Simulation summary

At the PBE0 level, monoclinic Hg2Zn3Te2SSe2 (Cm, No. 8) shows a calculated band-gap energy of 0.64 eV.
At the revTPSS level, orthorhombic ZrHf2O6 (C222, No. 21) shows a calculated band-gap energy of 4.95 eV.
According to LDA (VWN), the (110) facet of cubic MnAu2Al (Fm-3m, No. 225) (4.5 Å slab) has a mean density of states in a window of roughly ±0.2 eV centred on EF of 0.530 states/eV per atom, a degree of spin polarisation around EF of -8.87 % and a maximum spin magnetic moment on a single atom of 4.104 μB.
At the DFT-PBE level, cubic AgPb (Pm-3m, No. 221) (remark: without LO-TO splitting) shows a top zone-centre optical mode of 73 1/cm.
At the DFT (LDA) level, monoclinic Sn2Ge6Se7S (Cm, No. 8) shows an electron effective mass m* of 0.22 mₑ.
At the DFT-PBEsol level, the (100) facet of tetragonal CaCoNiAs2 (I-4m2, No. 119) (4.0 Å slab) shows a work function φ of 4.65 eV.
At the DFT-PBEsol level, Al-site Cd (Cd_Al) (site 1 of 2) in rhombohedral ScIn2Al2N5 (R3m, No. 160) (25% Cd-doped) (remark: doubtful: the moment doesn't fit the electron count, so bands are partly filled on this k-mesh) shows a net spin magnetization integrated over the cell of 0.646 μB and a maximum spin magnetic moment on a single atom of 0.401 μB.
According to PET-MAD-S 1.6 (machine-learned potential), a neutral Sb interstitial in GeBiSbTe4 (R3m) (28-atom cell, from the pure elements) (remark: doubtful: it includes the strain energy of another functional's geometry) has a formation energy of 2.12 eV.
At the rev-vdW-DF2 level, a two-dimensional structure of monoclinic HfZr2S6 (C2/m, No. 12) (2 ML) shows a calculated smallest valence-to-conduction band gap at the same k-point of 1.185 eV.
At the DFT-r2SCAN level, Br-site Se (Se_Br) (3-fold site) in rhombohedral Y2CdP2Br2 (R3m, No. 160) (12.5% Se-doped) shows a maximum spin magnetic moment on a single atom of 0.088 μB.
At the DFT-PBEsol level, the (001) facet of orthorhombic calcium iodide (Pnnm, No. 58) (11.4 Å slab) shows an electron affinity χ of 2.51 eV.
When Al2O3 (phase not stated) is measured, the mean surface energy is 0.905 J/m² (polycrystal). At the DFT-PBEsol level, the (001) facet of theta-aluminum oxide (5.5 Å slab) shows a γ_surf of 1.13 J m-2.
According to PBE+D3(BJ), a neutral W vacancy (site 1 of 2) in W3MoS8 (P-6m2) (48-atom cell) has a mean radial shift ⟨Δr⟩ of the defect's first neighbours (negative if inward) of -0.002 Å and a maximum change in position of a host atom of 0.076 Å.
At the DFT-PBEsol level, the (110) surface of VW2Si6 (Immm) (8.8 Å film) shows a mean density of states in a window of roughly ±0.2 eV centred on EF of 0.556 states/eV per atom.
At the DFT-PBE level, a neutral Cu vacancy in MgCu2 (Fd-3m) (24-atom cell) shows a mean density of states in a window of roughly ±0.4 eV centred on EF of 0.363 states/eV per atom.
At the DFT-r2SCAN level, the (11-20) facet of rhombohedral CuAl (R-3m, No. 166) (6.9 Å slab) shows a work function φ of 4.48 eV.